{"compound": "O vacancy near the interface of SiO₂ deposited on the polar faces of GaN", "system": "6.1 Å into the amorphous SiO2 from interface 1, the Ga face, (0001), of GaN against SiO2, total charge 0, reaction: Si-Si + HF → Si-F + H-Si", "method": "HSE", "remark": "one path at one site in one model; may include a change elsewhere in the stack; not checked against measurements", "initial-state energy relative to the isolated neutral site and gas-phase HF [eV]": -0.02, "transition-state energy relative to the isolated neutral site and gas-phase HF [eV]": 1.11, "ΔE_FS vs. neutral site + HF(g) [eV]": -2.95}
{"compound": "4H-SiC(000-1), with one H on each top C atom", "system": "etch step (*Si)CH3 → *SiH + CH2(g) (CH2 leaving; once the site has reacted with 2 H2), 0.98 nm² cell", "method": "r2SCAN+rVV10", "remark": "may include the relief of strain in an etched pit; on the hexagonally stacked one of this polytype's two terraces", "new Si-H bond length in the product [Å]": 1.50}
{"compound": "HfO2", "space_group": "Pca21", "system": "F on O's site next to Mg on Hf's site, in its lowest form at each charge", "method": "r²SCAN", "remark": "not checked against measurements", "trace of the relaxation volume tensor for q = -1, E_F at the VBM [Å³]": 0.8, "trace of the relaxation volume tensor for q = -1, E_F at the CBM [Å³]": -1.0, "strain derivative of the defect formation energy, dE_f/dε, for biaxial tension in the (001) plane, q = -1, E_F at the VBM [meV/%]": 19, "rate of change of formation energy with axial tensile strain, stress applied along [100] only, charge -1, electron chemical potential at the valence band maximum [meV/%]": 19}
{"compound": "the aqueous cleavage of the Zn-O bond of Zn(OH)(H2O)2-OGa(OH)2(H2O) (a cluster model of an oxide of In, Ga, Zn or Sn, such as IGZO or ITO) by oxalic acid", "system": "3 further explicit waters, etchant at 1 mol/L, a path on which the metal first binds the new group", "method": "LC-ωPBE-D3(BJ)/SMD//B3LYP-D4", "remark": "this method missed its lab check; includes the metal's uptake of water; the metal may hold too few waters; forms with a further bridge, which can be much lower, were left out", "Gibbs free energy of the reactant complex relative to the separated reactants at 25 °C [kJ/mol]": -58.5, "relative Gibbs energy of intermediate 1 (bond intact, new group other than H2O on the metal center, 25 °C, separated reactants = 0) [kJ/mol]": -63.2, "Gibbs free energy of TS2 (Zn–O bond formation) relative to the separated reactants at 25 °C [kJ/mol]": -45.8, "Gibbs free energy of the second intermediate (bond intact, new non-water ligand on the metal) relative to the separated reactants at 25 °C [kJ/mol]": -67.5, "ΔG(TS3, Zn–O cleavage) vs. separated reactants at 25 °C [kJ/mol]": -40.9}
{"compound": "V/o-Hf₀.₅Zr₀.₅O₂/V stack in short circuit ((001)-oriented Pca2_1 film, (110)-oriented metal)", "system": "8 cation planes thick, ordered alloy, bcc V strained to fit the film, abrupt single-domain model, polarization counted from cubic fluorite, polarized from bottom to top, with one O moved from the film's outermost layer into the electrode at the top interface, one per 79 Å², neutral cell, planes counted from the interface that the polarization points away from", "method": "r2SCAN+rVV10", "remark": "not checked against measurements", "mean Bader charge per cation in cation plane 1 [e]": 2.35, "mean Bader charge per cation in cation plane 2 [e]": 2.67, "mean Bader charge per cation in cation plane 3 [e]": 2.67, "mean Bader charge per cation in cation plane 4 [e]": 2.67, "mean Bader charge per cation in cation plane 5 [e]": 2.67, "mean Bader charge per cation in cation plane 6 [e]": 2.67}
{"compound": "rock-salt MgO with 2 Ti for Mg and 2 Mg vacancies in 16 formula units", "system": "lowest arrangement found, stress-free, space group C2/m", "method": "HSE06 on r2SCAN+rVV10 geometries", "remark": "not checked against measurements", "calculated VBM–CBM gap [eV]": 4.61}
{"compound": "Ru(0001) surface with a monolayer of hydrogen adsorbed at fcc hollow sites", "system": "C atom (bonded to 3 H and C; one of 4 alike) of intact adsorbed SiH2(NEt2)2, coverage 0.63 × 10¹⁴ cm⁻²", "method": "RPBE ΔSCF on r2SCAN+rVV10 geometries", "remark": "its lab check passed, but had no case like this; at best metastable, as a reacted form is lower", "C 1s binding energy (referenced to the Fermi level, calibrated to one measured line) [eV]": 284.69}
{"compound": "the aqueous cleavage of the Si-O bond of Si(NH2)(OH)2-OSiH3 (a cluster model of silicon oxynitride) by water (helped by NH3)", "system": "3 further explicit waters, etchant at 1 mol/L, an alternative to the lowest path found, associative path", "method": "ωB97M-V/SMD//B3LYP-D4", "remark": "this method missed its lab check", "Gibbs free energy barrier at 25 °C (largest rise from the reactants or any preceding minimum) [kJ/mol]": 65.0}
{"compound": "fluorine-terminated m-HfO₂(-111) with a F surface density of 18.3 nm⁻²", "system": "top Hf atom (originally bonded to 6 F; already out on the surface, 6.3 Å from its lattice site) carrying 2 Cl (the surface has 2 F fewer), 1.31 nm² cell of a rebuilt version of the surface", "method": "r2SCAN+rVV10", "remark": "the surface has many rebuilt forms, and lower ones may exist; the surface is metastable, as it has a lower form", "atoms-in-molecules (AIM) Bader charge of Hf [e]": 2.69, "Σq_Bader over the ligands [e]": -1.23, "outward displacement of the Hf atom [Å]": 0.01, "shortest bond length between the Hf atom and the surface [Å]": 2.17, "number of bonds still linking the Hf atom to the surface": 3}
{"compound": "gas-phase dissociation Te(OiPr)2 → Te(OiPr) + OiPr", "method": "r2SCAN-D4//ωB97X-D3(BJ)", "remark": "not checked against measurements", "ΔE_diss(0 K) [eV]": 2.28}
{"compound": "cubic Ge", "space_group": "Fd-3m, No. 227", "system": "lead replacing germanium at the Shockley partial of 30° character, Burgers vector 1/6⟨112⟩, line along ⟨110⟩, glide plane (111), core structure: glide set, with its core atoms paired along the line, one defect per 16.1 Å of line", "method": "dielectric-dependent r2SCAN hybrid on r2SCAN geometries", "remark": "the same calculation in r2SCAN missed its lab check in Si; an electronic state is unsure", "dislocation binding energy of the defect with charge 0, positive if attractive [eV]": 0.35}
{"compound": "MgZn3Se4", "space_group": "P-43m", "system": "H on Se's site, an ordered alloy", "method": "r²SCAN", "d_NN(H–Zn) at q = -1 [Å]": 1.61, "off-centre displacement of the H atom at charge -1 [Å]": 1.29}